compound  space group  case  experiment  functional  remark  result
pseudomorphic Zn overlayer on Cu(111) at 1 ML coverage  -  -  -  RPBE  the added element's arrangement is assumed  work function 4.29 eV
WSi₂ (tungsten disilicide)  -  (2 2 1̄)-oriented surface, C11b structure, unreconstructed, vicinal to (110), lowest-energy edge termination in PBEsol at midway chemical potentials, whose least coordinated atom is Si with 5 neighbours, with 1 more Si atom per period than the crystal and its terraces would have  -  LDA on rescaled PBEsol geometries  not checked against measurements  work function 4.56 eV
MoSi₂ (molybdenum disilicide)  -  (2 2 1̄)-oriented surface, C11b structure, unreconstructed, vicinal to (110), lowest-energy edge termination in PBEsol at midway chemical potentials, whose least coordinated atom is Si with 5 neighbours, with 1 more Si atom per period than the crystal and its terraces would have  -  DFT (PBEsol)  not checked against measurements  work function 4.30 eV
CoSi₂ (cobalt disilicide)  -  (553) facet, CaF2 type, unreconstructed, vicinal of (111), intact Si-Co-Si terrace layer, 2nd lowest-energy edge (PBEsol, midpoint μ), min. CN = 4 at Si, ΔN_Si = +1 per period vs. bulk + terraces  -  DFT (PBEsol)  not checked against measurements  work function 5.14 eV
TaSi2  P6422  (11-21) surface, outer planes as cut: Si/TaSi/Si/TaSi at depths of 0.0/0.1/1.5/1.6 Å  TaSi2 (P6222): work function 4.71 eV (298 K)  optB88-vdW//rev-vdW-DF2  not checked against measurements  work function 4.59 eV
TiN  Fm-3m  (113) surface, unreconstructed, vicinal to N-ended (111), lowest-energy edge termination in PBEsol at midway chemical potentials, whose least coordinated atom is N with 3 neighbours, with 0.33 fewer N atoms per period than the crystal and its terraces would have  TiN (Fm-3m): work function 4.7 eV  LDA on rescaled PBEsol geometries  not checked against measurements  work function 4.80 eV
VSi₂ (vanadium disilicide)  P6₂22  (101̄1) facet, outer planes as cut: Si/VSi/V/VSi at depths of 0.0/0.5/1.1/1.7 Å  VSi2 (P6222): work function 3.2 eV (298 K)  optB88-vdW//rev-vdW-DF2  not checked against measurements  work function 4.78 eV
Al (aluminum)  Fm3̄m  (465) facet, unreconstructed (111) vicinal  Al (Fm-3m): work function 4.2 eV (average value)  DFT (PBEsol)  not checked against measurements  work function 4.16 eV
Rh(111) single-crystal surface  -  -  -  DFT (PBEsol)  -  work function 5.29 eV
PdAl (100)  P2₁3  outer planes as cut: AlPd/AlPd/Pd/Al at depths of 0.0/1.0/2.4/2.5 Å  -  rev-vdW-DF2  not checked against measurements  work function 4.54 eV
NiAl (nickel monoaluminide)  Pm3̄m  (3 1̄ 1)-oriented surface, unreconstructed, vicinal to Al-ended (100), second lowest-energy edge termination in PBEsol at midway chemical potentials, whose least coordinated atom is Al with 6 neighbours, stoichiometric  -  RPBE on rescaled PBEsol geometries  not checked against measurements  work function 3.89 eV
Ni₂Al₃ (101̄2)  P3̄m1  outer planes as cut: AlNi/Al/AlNi/AlNi at depths of 0.0/0.7/1.5/2.0 Å, axes: 4.0 × 4.0 × 4.9 Å  -  optB88-vdW//rev-vdW-DF2  not checked against measurements  work function 3.87 eV
CuAl₂ (copper dialuminide)  I4/mcm  (301) facet, outer planes as cut: Cu/Al/Al/Cu at depths of 0.0/0.4/0.5/0.9 Å, axes: 6.0 × 6.0 × 4.9 Å  -  RPBE//rev-vdW-DF2  not checked against measurements  work function 4.01 eV
NiSi (nickel monosilicide)  Pnma  (100) facet, MnP-type structure, axes b < a < c, 15.3 Å slab, relaxed in the 1×1 cell, cut between atomic planes 0.87 Å apart, with Ni outermost on one side and Si on the other  -  DFT (r2SCAN)  r2SCAN probably overstates the clean faces' magnetism  work function (on the side cut with Ni outermost) 4.81 eV; work function (on the side cut with Si outermost) 5.12 eV
PtSi (platinum silicide)  Pnma  (111) facet, outer planes as cut: Pt/Pt/Si/Pt at depths of 0.0/0.3/1.1/1.4 Å, axes: 5.7 × 3.6 × 6.0 Å  PtSi (Pnma): work function 5.4 eV (300 K)  RPBE//rev-vdW-DF2  not checked against measurements  work function 4.74 eV
Mo5Si3  I4/mcm  (110) surface, outer planes as cut: Mo2/Si/Mo2/Si2 at depths of 0.0/0.9/1.0/2.1 Å, axes: 9.7 × 9.7 × 4.9 Å  -  r2SCAN+rVV10//rev-vdW-DF2  not checked against measurements  work function 4.48 eV